- CoNiSi (Pnma), (001) surface, 3.5 Å film: TM magnetic moment 0.35 μB per atom